Simulation summary

Formula & Space group & System & Method & Surface energy per unit area [J m-2] \\
\hline
AuCu3Sn4 & P-3m1 & (10-10) surface, 3.6 Å film & SevenNet-l3i5 (machine-learned potential) & 0.43 \\